At the PBEsol ΔSCF on r2SCAN+rVV10 geometries level, a surface W atom (bonded to 10 W, and to Cl and Ti of the adsorbate; 0.1 Å above the adsorbate-free surface's top heavy atom; one of 2 alike) beside the adsorbed product of the step TiCl2* → TiCl* + Cl* (earlier: TiCl4 dissociates at its bond to Cl, then the fragment gives Cl to the face) on bare W(110) slab (0.88 nm⁻² coverage) (remark: its lab check passed, but had no case like this; the product may have lower forms) shows a core-level W 4f7/2 binding energy (from the Fermi level, calibrated to one measured line) of 31.31 eV and a core-level W 4f7/2 binding-energy shift (relative to the substrate's own line) of -0.08 eV.